DFT results

When La3 Te4 in I-43d is calculated with r²SCAN+rVV10, the enthalpy of formation is -1.87 eV atom⁻¹.
Experimentally, F4 O1 W1 (C2/m) has a formation enthalpy of -2.43 eV/atom (298 K). When F4 O1 W1 in I4 is calculated with r²SCAN+rVV10, the enthalpy of formation is -2.81 eV atom⁻¹.